- Fe₂Ni₇ in P6̄2m, +2.4% biaxial strain in the (10-10) plane, other dimensions held: DFT (PBEsol) net spin moment 1.08 μ_B/atom
- LaMnTiPb₂ in I4̄m2: DFT (LDA) (remark: not the ground state; doubtful) formation energy per atom -0.04 eV/atom